DFT results

Hf2NiZn [P4/mmm]
functional: r²SCAN
maximum ρλ over the transport axes: 31.0 ×10⁻¹⁶ Ω m²

rhombohedral ScPd2In2 [R-3m]
functional: r²SCAN
maximum ρλ over the transport axes: 22.9 ×10⁻¹⁶ Ω m²